Simulation summary

r2SCAN, with a core hole predicts that NaZnAl [Imma] has a mean Al 2p3/2 binding energy with a core hole of 72.34 eV and a range of the Al 2p3/2 binding energies over the sites of 0.00 eV.